DFT results

r2SCAN50 run on Tl2SnSeTe [P21/m] finished: optical reflectance for 589 nm light = 29.62 %, index of refraction n for 589 nm light = 3.388, k at 589 nm = 0.000, index of refraction n for 193 nm light = 1.667, k at 193 nm = 2.391
DFT (PBEsol) run on LiCu8 [I4/mmm, No. 139] finished: minimum optical phonon frequency ω_min at the Γ point (imaginary modes negative) = 143.5 cm^-1